First-principles data

* Ba₄RhPd (P2₁/c, no. 14): r2SCAN nearest neighbours (Ba–Rh) 3.03 Å, nearest neighbours (Ba–Pd) 3.16 Å